Ba2Bi2O5 in P21/c, uniaxially strained by +0.75% along [010]
functional: LDA
electron band mass: 0.56 m_0

germane in I-43m
functional: HSE06+BSE
optical transition energy (median): 6.622 eV

MnRuSi4 in P4/mmm
functional: WC
near-Fermi-level density of states (DOS, window half-width ≈ 0.2 eV): 0.455 states/eV per atom

YZnIn in P-6m2
functional: HSE06
calculated band gap: 0.00 eV